Calculated properties

According to r2SCAN+rVV10, CaCr2Te4 in Fd-3m has a maximum magnetic moment on an individual atom of 3.26 μ_B, a net magnetization of 0.33 T and an energy of the lowest non-ferromagnetic order relative to the ferromagnetic state of 26 meV per magnetic atom.
At the r2SCAN+rVV10 level, LiTi3Te6 in P-3m1 (remark: the magnetic order is undecided) shows a maximum magnetic moment on an individual atom of 0.51 μ_B, a net magnetization of 0.04 T, an unsigned degree of spin polarisation at EF of 61 % and an energy of the lowest non-ferromagnetic order relative to the ferromagnetic state of -1 meV per magnetic atom.
At the r2SCAN+rVV10 level, TiSn2O4 in P4_2/mbc, tetragonal (no spin) shows a ρ of 5.47 g/cm³ and an atomization energy per atom of 5.58 eV per atom.
At the r2SCAN+rVV10 level, Eu(SH)Br in P6_3mc, hexagonal (remark: the magnetic order is undecided) shows a net magnetization of 1.75 μB/atom.
According to r2SCAN, a (331)-oriented Heusler Co2TiSn surface in Fm-3m, cubic has a work function φ of 3.87 eV.
At the r2SCAN level, Al3Sn2F17 in C2, monoclinic shows a net magnetization of 0.00 μB/atom.
At the r2SCAN level, the (11-20) surface of Cs3AgO in P63/mmc shows a surface energy σ of 0.13 J/m².
At the r2SCAN+U level, LiCo3Fe7GeO16 in R3m, rhombohedral shows an average volume per atom of 10.7 Å³/atom.
At the r2SCAN+rVV10 level, SnNbF6 in R-3, rhombohedral shows a net magnetization of 0.00 μB/atom.
At the PBEsol level, CdPo in P6_3mc, hexagonal shows a shear modulus G of 11 GPa and a Young's modulus of 29 GPa.
At the r2SCAN+U level, FePO4 in C2, monoclinic shows a shear modulus G of 9 GPa and a Young's modulus of 25 GPa.
At the r2SCAN level, CrMn4C2 in C2/c, monoclinic shows a bulk modulus of 142 GPa.